Calculated properties

Task: estimate the DFT (r2SCAN) result for La$_2$PtCuAs$_2$O$_2$ (P-4m2, tetragonal).
Answer: imaginary dielectric function ε$_2$ (interband only) at 3 eV 10 and imaginary dielectric function ε$_2$ (interband only) at 5 eV 5.3

Task: estimate the DFT (r2SCAN) result for Ca$_2$AuSn$_2$ (C2/m, monoclinic).
Answer: imaginary dielectric function ε$_2$ (interband only) at 3 eV 14 and imaginary dielectric function ε$_2$ (interband only) at 5 eV 5.9